Computed values

| crystal | space group | functional | fraction of the lattice thermal conductivity due to wave-like tunneling at 300 K with the HSE06 hybrid functional [%] | average frequency-normalised phonon broadening at 300 K at the HSE06 level [%] |
|---|---|---|---|---|
| Ni$_2$AgTeO$_6$ | P1 | Boltzmann equation in the hybrid HSE06 | 4.00 | 2.2 |